1. Hf2NiGe2 in No. 12: r2SCAN E_f -0.73 eV atom⁻¹
2. LiSrN in No. 131: r2SCAN E_f -0.61 eV atom⁻¹
3. GdCuS2 in No. 14: r2SCAN E_f -1.59 eV atom⁻¹
4. ReSi23O48 in No. 1: r2SCAN E_f -2.89 eV atom⁻¹
5. hafnium monochloride (HfCl) in No. 166: r2SCAN+D4 E_f -1.52 eV atom⁻¹
6. Sr23Hf4RuO32 in No. 65: r2SCAN0 E_f -3.08 eV atom⁻¹
7. Mo27N in I4/mmm, no spin: r2SCAN E_f 0.02 eV atom⁻¹
8. K3TaTe2Se2 in No. 62: r2SCAN+rVV10 E_f -1.14 eV atom⁻¹